hexagonal Zr3Sc2S5(20-23) slab (space group P-6m2); r2SCAN+rVV10; surface energy γ 1.65 J/m²
trigonal WTl2O6(01-11) slab (space group P321); r2SCAN meta-GGA; surface energy γ 0.76 J/m²
tetragonal Hg2CuPtPd2(106) slab (space group P4mm); r2SCAN meta-GGA; surface energy γ 1.14 J/m²
full-Heusler Co2ScSi(110) slab; r2SCAN meta-GGA; surface energy γ 1.82 J/m²
tetragonal Mn4NaN4(120) slab (space group I4/m); r2SCAN meta-GGA; surface energy γ 1.13 J/m²
cubic MnTe2(111) slab (space group Fd-3m); r2SCAN meta-GGA; surface energy γ 0.36 J/m²
orthorhombic NiCs2As2(011) slab (space group Pmma), NM calculation; r2SCAN meta-GGA; surface energy γ 0.16 J/m²
orthorhombic PbCo4MnY12(011) slab (space group Immm); r2SCAN meta-GGA; surface energy γ 1.12 J/m²
rhombohedral RuCo3Y2(01-15) slab (space group R-3m); r2SCAN meta-GGA; surface energy γ 1.73 J/m²
tetragonal SnInMn2Ti4(111) slab (space group P-4m2); r2SCAN meta-GGA; surface energy γ 1.61 J/m²
trigonal Al2Ru3Cr(10-13) slab (space group P-3m1); r2SCAN meta-GGA; surface energy γ 2.61 J/m²
orthorhombic HfCuCsS3(010) slab (space group Cmcm); r2SCAN meta-GGA; surface energy γ 0.29 J/m²
cubic Ga8GeAs6Te(111) slab (space group F-43m); r2SCAN meta-GGA (remark: may be polar); surface energy γ 0.83 J/m²
tetragonal Rh5NiMg2Si2(311) slab (space group P4/mbm); DFT (PBEsol); surface energy γ 1.84 J/m²
B4C (space group Cc), (101) surface; r2SCAN meta-GGA (remark: may be polar); surface energy γ 3.44 J/m²
tetragonal GaNaSe2(110) slab (space group I4/mcm); r2SCAN+rVV10 (remark: may be polar); surface energy γ 1.04 J/m²
hexagonal Bi2Sc2YTe(10-11) slab (space group P63/mmc); r2SCAN meta-GGA; surface energy γ 0.73 J/m²
Mn4IrPd3 (space group P4mm), (100) surface; r2SCAN meta-GGA; surface energy γ 1.83 J/m²
GdRuO4 (space group P-1), (1-11) surface; r2SCAN meta-GGA; surface energy γ 1.26 J/m²
monoclinic Ti3AlTbCa3O12(010) slab (space group Pc); r2SCAN meta-GGA; surface energy γ 1.30 J/m²
tetragonal TcTaO4(100) slab (space group I41md); r2SCAN meta-GGA; surface energy γ 1.31 J/m²
tetragonal Ba2As(101) slab (space group I4/mmm); r2SCAN+rVV10; surface energy γ 0.51 J/m²
tetragonal BeIrRuMn(102) slab (space group P4mm); r2SCAN meta-GGA; surface energy γ 2.58 J/m²
Sc2NiCu (space group Pm-3m), (321) surface, no spin; r2SCAN meta-GGA; surface energy γ 1.52 J/m²
monoclinic CaC2(100) slab (space group P2/m); r2SCAN meta-GGA; surface energy γ 0.67 J/m²
cubic TcNbTi2(210) slab (space group Fm-3m); r2SCAN meta-GGA; surface energy γ 2.12 J/m²
tetragonal BaTl2GeTe4(110) slab (space group P-421c); r2SCAN meta-GGA (remark: may be polar); surface energy γ 0.32 J/m²
cubic CoMg2(110) slab (space group Fm-3m); r2SCAN meta-GGA; surface energy γ 0.19 J/m²
rhombohedral Pd15P2(20-25) slab (space group R-3); r2SCAN meta-GGA; surface energy γ 1.44 J/m²
monoclinic BiO2(20-1) slab (space group C2/c); r2SCAN meta-GGA; surface energy γ 0.88 J/m²
orthorhombic NiHfSi(013) slab (space group Pnma), NM calculation; r2SCAN meta-GGA; surface energy γ 2.33 J/m²
tetragonal Al3Fe4Mn(110) slab (space group I4/mmm); r2SCAN meta-GGA; surface energy γ 1.75 J/m²